Simulation summary

Q: What does r²SCAN give for Nb$_5$Si$_3$ (I4/mcm)?
A: The net spin moment is 0.00 Bohr magnetons per atom.

Task: estimate the PBEsol result for ThFe$_2$GeC (Cmcm).
Answer: net spin moment 0.00 Bohr magnetons per atom